{"compound": "clean Mo(110) surface", "system": "surface Mo atom (bonded to 10 Mo, and to C and 2 O of the adsorbate; 0.1 Å above the adsorbate-free surface's top heavy atom) beside intact adsorbed CO2, coverage 0.89 × 10¹⁴ cm⁻²", "method": "r2SCAN on r2SCAN+rVV10 geometries", "remark": "at best metastable, as a reacted form is lower", "Bader charge of Mo (ground state) [e]": 0.38, "Bader charge of Mo (with the core hole, counting its charge) [e]": -0.04}